Calculated properties

In2SnTeO8 (Cmmm), (010) surface, 10.5 Å film | DFT (PBEsol) | VBM depth below vacuum: 7.33 eV
Zr4BN2 (P21/m) | MVS (remark: doubtful: the average over energy may be far from the value at the Fermi level itself, and can even change the other way) | density of electronic states g(E) within roughly 0.4 eV on either side of the Fermi level: 0.384 states/eV per atom
lukechangite-(Ce) (Na3Ce2C4O12F) | hybrid DFT (HSE06) | net spin moment: 0.09 μB per atom
tetragonal dihafnium silicide (Hf2Si) (I4/mcm, tetragonal), (100) facet, 9.8 Å film | PET-OMat-S (machine-learned potential) | γ_surf: 2.35 J/m2
monoclinic CsCu2Cl2I (P2_1/m, monoclinic), neutral I self-interstitial (I_i), 24-atom cell, from the pure elements | N12 (remark: doubtful: it includes the strain energy of another functional's geometry) | defect formation enthalpy ΔHf: 1.70 eV
cubic NaCaCoH6 (F-43m, cubic), (110) facet, 9.8 Å film | hybrid DFT (HSE06) | calculated smallest direct gap: 4.306 eV
monoclinic In3NAsSb (Cm, monoclinic), neutral missing In atom (VIn) (site 2 of 3), 36-atom cell | DFT (r2SCAN) | maximum host-atom displacement: 0.575 Å
D019 Ti3In (P6_3/mmc, hexagonal), Sn replacing In (SnIn), 1 in 6 | MS-B86bl (remark: doubtful: it includes the strain energy of another functional's geometry) | ΔE_sub: -0.75 eV
tetragonal Sc2NbPt9 (P4/mmm, tetragonal), Ni replacing Pt (NiPt) (site 2 of 4), 1 in 18 | r2SCAN+rVV10 | density of electronic states g(E) within roughly 0.4 eV on either side of the Fermi level: 0.404 states/eV per atom
tetragonal Mg2Sc2Pd5Pt7 (I-42m, tetragonal) | MACE-MPA-0 (machine-learned potential) | vt (polycrystal): 2.165 km/s | Debye temperature from elastic wave velocities: 286.5 K
hexagonal CaPtSn (P-62m, hexagonal) | DFT (PBEsol) | density of electronic states g(E) within roughly 0.2 eV on either side of the Fermi level: 0.444 states/eV per atom
monoclinic Nb2Sn2Te5SSe2 (Cm, monoclinic) | r2SCAN+rVV10 | formation energy: -0.45 eV/atom
Zr3CoRh2Cu3Si6 (F222) | BEEF-vdW | density of electronic states g(E) within roughly 0.4 eV on either side of the Fermi level: 0.552 states/eV per atom
Ba2PbPdO4 (I4/mmm) | WC | volume per atom: 17.3 Å³ per atom
rhombohedral Na2LiTlCl6 (R3, rhombohedral), neutral Na on the Tl site (NaTl), 40-atom cell | hybrid DFT (HSE06) | calculated largest energy gap near the Fermi level: 3.461 eV | calculated E_LUMO − E_HOMO: 1.905 eV | net spin magnetic moment per cell: 2 μB | highest spin magnetic moment among all atomic sites: 0.465 μB
Ir2Rh (I41/amd), (001) surface, 22.9 Å film | DFT-LDA | calculated energy band gap: 0.00 eV
NbAuAl (P-6m2) | DFT-LDA | density of electronic states g(E) within roughly 0.4 eV on either side of the Fermi level: 0.651 states/eV per atom
monoclinic MnAuO3 (P2_1/m, monoclinic) | GAM (remark: not the ground state) | net spin moment: 0.80 μB per atom
YB6 (Pm-3m), Cd substituting for Y, 1 in 8 | DFT (r2SCAN) | lattice parameter a: 4.101 Å | mean dopant–neighbour distance over the 24 closest atoms: 3.019 Å | volumetric strain based on volume per atom: 0.857 %
hexagonal ordered Ge1.5Si1.5N4 (P-6, hexagonal), Bi replacing Si (BiSi), 1 in 6 | hybrid DFT (HSE06) (remark: doubtful: a missing or small moment may come from starting with too little spin, or none) | calculated largest energy gap near the Fermi level: 1.575 eV | calculated E_LUMO − E_HOMO: 0.000 eV | net spin magnetic moment per cell: 0.000 μB | highest spin magnetic moment among all atomic sites: 0.000 μB
triclinic In7As6Sb (P1, triclinic), S replacing As (SAs) (site 5 of 6), 1 in 12 | DFT (r2SCAN) | lattice parameter a: 4.387 Å | lattice parameter b: 9.751 Å | lattice constant c: 10.71 Å | mean dopant–neighbour distance over the 4 closest atoms: 2.677 Å | volumetric strain based on volume per atom: 0.378 %
tetragonal MgNi2P2 (I4/mmm, tetragonal), Pt replacing Ni (PtNi), 1 in 10 | SCAN+rVV10 | density of electronic states g(E) within roughly 0.4 eV on either side of the Fermi level: 0.396 states/eV per atom
trigonal RbCdInCl6 (P312, trigonal), (11-20) facet, 10.0 Å film | DFT (r2SCAN) | mean NN distance: 2.553 Å | distance between the top and bottom atomic planes of the slab: 9.566 Å | shortest interatomic distance: 2.360 Å
Pd3Ge (Pnma) | r2SCAN+SOC (remark: doubtful: it includes the strain energy of another functional's geometry) | formation energy: -0.44 eV/atom